DFT results

1. BeZn4S4Se (space group R3m): GGA-PBEsol mean electron mass 0.18 electron masses
2. calcium hexafluorosilicate (space group #225): GGA-PBEsol mean electron mass 0.62 electron masses
3. Cs3KS2 (space group #115): rSCAN mean electron mass 0.36 electron masses
4. TlInSe2O6F2 (space group Pm): HSE mean electron mass 0.59 electron masses
5. CdZn2S3 (space group #119), +2.25% biaxial strain in (001), no Poisson relaxation: AM05+U mean electron mass 0.16 electron masses
6. Co4P4Se3S (space group #146): HSE mean electron mass 1.76 electron masses
7. CsGeP (space group #156): LDA (VWN) (remark: doubtful) mean electron mass 0.28 electron masses
8. LuSc2InN4 (space group P4/mmm): r²SCAN mean electron mass 0.14 electron masses